Computed values

S atom at the [1-100]-axis symmetric tilt grain boundary on the (11-23) plane of hcp Ru, one impurity atom per 0.83 nm²; PBEsol (remark: only its sign in r2SCAN was checked against measurements); change in ideal work of separation per segregant atom, Rice-Wang thermodynamic model, segregant at its most favourable site on either fracture surface (negative if embrittling) -2.80 eV
CoSi2(111) without adsorbates, its outer trilayer consisting of one Co plane between two Si planes, N atom (bonded to 2 Si and 2 Co of the surface) of reacted NF3 (split into N (on Co and Si) and 3 × F (on Si)), adsorption density 0.91 nm⁻²; r2SCAN on r2SCAN+rVV10 geometries (remark: other products may be lower); Q_Bader of N (ground state) -1.94 e; N Bader charge (core-hole state, incl. hole charge) -1.59 e; Bader electrons gained by the adsorbate upon core-hole creation (overestimates the charge transfer) 0.64
InGaZnO4 (amorphous, low density, 4.75 g/cm³), Ga atom (with a share of the trapped electrons; neighbours O at 1.80 and 1.93 Å; nearest metal In at 2.66 Å; 1.65 Å from the defect) at an O vacancy holding one H (charge -1; as H on metal; the missing O was bonded to 1 In and 2 Ga; nearest metals Ga at 1.6 Å, Ga at 1.8 Å, In at 2.3 Å, Zn at 3.2 Å and Zn at 3.2 Å); r²SCAN (remark: not checked against measurements; a learned potential made the glass; metals trap two of the electrons, and in HSE06 such forms are almost never as stable as charge +1; without the cell's charged background, about 0.2 eV higher per unit of positive charge; with the core hole its sign may differ); initial-state Ga 1s core-level shift (CLS) from the mean Ga binding energy in the defect-free film 0.49 eV; initial-state contribution to the Ga 1s binding energy shift, referenced to the same atom with no defect present 0.37 eV
GaN (space group P6_3mc), wurtzite phase, (10-10) biaxial tension, equal in-plane strains, zero stress normal to the plane; PBEsol; average biaxial true stress at 0.8% equibiaxial strain 3.02 GPa; average biaxial true stress at 2% equibiaxial strain 7.31 GPa; average biaxial true stress at 4% equibiaxial strain 13.8 GPa; average biaxial true stress at 6% equibiaxial strain 19.3 GPa; average biaxial true stress at 8% equibiaxial strain 23.9 GPa; average biaxial true stress at 10% equibiaxial strain 27.5 GPa
monoclinic HfO2 (space group P21/c), vacancy of O, on the O site with 3 Hf neighbours at a mean 2.08 Å, net spin 1 μB at charge +1 and 0 μB at charge 0, in a metastable form at charge 0; r²SCAN (remark: such barriers missed their lab check, and real ones can be far lower); classical barrier for electron capture at charge state +1 (configuration-coordinate diagram) 0.03 eV; Marcus activation energy for electron capture by the defect in charge state +1 0.02 eV
bare NiSi(010), in the setting Pnma, whose b is the shortest axis, surface Ni atom (bonded to 5 Si, and to Cl of the adsorbate; level with the adsorbate-free surface's top heavy atom) beside reacted MoCl5 (split into Cl4Mo (on Ni and Si) and Cl (on Si)), coverage 0.89 per nm²; PBEsol ΔSCF on r2SCAN+rVV10 geometries (remark: its lab check passed, but had no case like this; the thin slab distorts; the surface is metastable, as it has a lower form; other products may be lower); Ni 2p3/2 core-level shift with respect to the substrate line -1.13 eV
pseudomorphic Ni on Cu(100), 1 monolayer; r2SCAN+rVV10; work function 4.90 eV; shortest bond from the contact layer to a substrate Cu atom 2.48 Å; Bader charge per atom in the first layer -0.01 e; abs(μ_spin) per atom (Hirshfeld, top layer) 0.83 Bohr magnetons; d-band center of the topmost atomic layer (EF = 0) -1.62 eV
amorphous indium gallium zinc oxide with an atomic ratio of In:Ga:Zn = 2:1:3, O atom (bonded to 1 In and 3 Zn; 2.88 Å from the defect) at an O vacancy (charge +2; the missing O was bonded to 2 In and 1 Zn; nearest metals Zn at 2.1 Å, In at 2.2 Å, In at 2.3 Å, In at 3.3 Å and Zn at 3.5 Å); r²SCAN (remark: not checked against measurements; a learned potential made the glass; without the cell's charged background, about 0.2 eV higher per unit of positive charge; with the core hole its sign may differ); initial-state O 1s core-level shift (CLS) from the mean O binding energy in the defect-free film 0.91 eV; initial-state contribution to the O 1s binding energy shift, referenced to the same atom with no defect present 0.33 eV
bare RuAl(110), surface Ru atom (bonded to 6 Al and 4 Ru, and to 2 O and Ru of the adsorbate; 0.1 Å above the adsorbate-free surface's top heavy atom; one of 2 alike) beside intact adsorbed RuO4, coverage 1.00 per nm²; PBEsol ΔSCF on r2SCAN+rVV10 geometries (remark: its lab check passed, but had no case like this; partly dissociated, with a bond stretched by over 18%; at best metastable, as a reacted form is lower); Ru 3d5/2 core-level shift with respect to the substrate line 0.75 eV
gas-phase dissociative electron attachment e⁻ + TiCp2 → TiCp⁻ + Cp; ωB97M-V//ωB97X-D3(BJ) (remark: not checked against measurements; a ground state's spin is unsure); reaction threshold energy from thermochemistry at 0 K 4.33 eV
β-Si3N4(0001) with 6.0 NH2 and 6.0 NH per nm², band of the N-H stretch of weakly hydrogen-bonded NH bonded to two Si (one mode per cell) at the reacting site before the step N-H* + SiH3(NiPr2) → N-SiH3* + HNiPr2, 1.5 nm² cell; r2SCAN+rVV10 (remark: such values missed their lab check in r2SCAN+rVV10); ν̃_harm 3394 cm⁻¹; harmonic wavenumber with deuterium substituted for hydrogen 2479 cm⁻¹
amorphous Al2O3 with 7.2 OH/nm², reaction [C2H5O]* + MoO2Cl2 → Cl* + [C2H5O]MoO2Cl at a full inhibitor layer of ethanol (bound by EtOH + OH* → C2H5O* + H2O; 5.4 per nm²), simulation cell cross-section 1.11 nm²; HSE06-D3(BJ)//r2SCAN+rVV10 (remark: not checked against measurements; one patch of a glass that a learned potential made; the slab has a lower form); energy change of reaction from isolated reactants to adsorbed products -0.90 eV
parallel-stacked 6-layer MoS2 with an AbA BcB AbA BcB AbA BcB sequence, stacking listed bottom to top, anions in uppercase; LDA (remark: not checked against measurements); lattice parameter fixed to that of the isolated monolayer 3.120 Å; electrostatic potential step Δφ across the slab (vacuum above minus below) -85.6 mV; out-of-plane polarization P_2D (positive upward) -0.758 pC/m
N in the symmetric tilt Σ3(111)/[1-10] GB of fcc Ir, one impurity atom per 0.77 nm²; r²SCAN (remark: not checked against measurements); solute segregation energy at the fracture surface, lowest-energy site of both surfaces, relative to an interstitial site in bulk Ir (negative means attraction to the surface) -3.07 eV
bare Cu2O(111) surface, ordered monolayer of the sulfonic acid C8H18O3S (R-SO3H → RSO3* + H*, R = octyl, H* on a surface anion), packing density 4.84 molecules/nm², 3 per supercell; r2SCAN+rVV10 on rev-vdW-DF2 geometries (remark: this kind of calculation missed its lab check; such changes were mostly too negative; a non-stoichiometric surface may be more stable; not every molecule is bonded to the surface; protons moved, so the layer isn't quite the equation's product; includes a rearrangement of the surface); coating-induced vacuum level shift without band bending -0.64 eV
amorphous indium gallium zinc oxide with an atomic ratio of In:Ga:Zn = 3:2:1, H atom (neighbours Zn at 1.67 Å (which has 4 O); nearest O at 2.22 and 2.55 Å) with the most spin in its sphere at interstitial H (charge 0; as H on metal; nearest metals Zn at 1.7 Å, Zn at 2.3 Å, Ga at 2.9 Å, Ga at 3.2 Å and Ga at 3.3 Å); HSE06 on r2SCAN geometries (remark: a learned potential made the glass; the structure isn't a minimum in HSE06; this form is never the stable one in HSE06); ¹H a_iso 913 MHz; smallest-magnitude principal value of the ¹H hyperfine tensor 910 MHz; principal ¹H hyperfine coupling constant of intermediate magnitude 913 MHz; principal value of A(¹H) with the largest magnitude 916 MHz
dissociation step *RhH(PF3)4 → *RhH(PF3)3 + *PF3 on the (110) facet of RhAl terminated by both Al and Rh; RPBE//rev-vdW-DF2; transition-state energy relative to the gas-phase reactant 1.55 eV
WClBr + Br⁻ channel of DEA to gaseous WClBr2; CCSD(T)//ωB97X-D3(BJ) (remark: not checked against measurements; a ground state's spin is unsure); reaction threshold energy from thermochemistry at 0 K 0.48 eV
gas-phase ion-pair formation e⁻ + InMe3(NMe3) → InMe3⁻ + NMe3⁺ + e⁻; B2GP-PLYP-D3(BJ)//ωB97X-D3(BJ) (remark: not checked against measurements); reaction threshold energy from thermochemistry at 0 K 8.39 eV
(0001)-oriented wurtzite Al0.67Sc0.33N between shorted (110)-oriented niobium electrodes, 8 cation planes thick, ordered alloy with zigzag chains of the rarer cation, bcc Nb strained to fit the film, abrupt single-domain model, planes counted from the interface that the polarization points away from; r2SCAN+rVV10 (remark: not checked against measurements; the electrode is strained by up to 5.1%); out-of-plane polar cation–anion displacement δz in cation plane 1 0.55 Å; out-of-plane polar cation–anion displacement δz in cation plane 2 0.51 Å; out-of-plane polar cation–anion displacement δz in cation plane 3 0.51 Å; out-of-plane polar cation–anion displacement δz in cation plane 4 0.51 Å; out-of-plane polar cation–anion displacement δz in cation plane 5 0.51 Å; out-of-plane polar cation–anion displacement δz in cation plane 6 0.51 Å
gaseous Ir(thd)(C2H4)2, thd: 2,2,6,6-tetramethyl-3,5-heptanedionato; ωB97M-V//PBE0-D3(BJ); spin multiplicity 2S+1 of the electronic ground state 1
gas-phase negative-ion formation process MoH + e⁻ → H + Mo⁻; PBE0-D3(BJ)//ωB97X-D3(BJ) (remark: not checked against measurements); reaction threshold energy from thermochemistry at 0 K 1.91 eV
oxidative-addition intermediate for RhCl(PF3)2(g) + H2(g) → RhH2Cl(PF3)2(g), S = 0, new bonds formed and old bonds not yet broken; ωB97M-V//ωB97X-D3(BJ) (remark: not checked against measurements); 298 K enthalpy referenced to the isolated reactants -45.5 kJ/mol
Si(100)-(2×1), with one NH2 and one H on each dimer, and every NH2 on the same side of the row, band of the Si-H stretch of SiH bonded to three Si (2 modes per cell) at the reacting site before the step N-H* + MoO2Cl2 → N-MoO2Cl* + HCl, 1.2 nm² cell; r2SCAN+rVV10; intensity-weighted mean harmonic frequency 2126 cm⁻¹; anharmonic wavenumber estimated from a Morse potential 2044 cm⁻¹; harmonic wavenumber with deuterium substituted for hydrogen 1529 cm⁻¹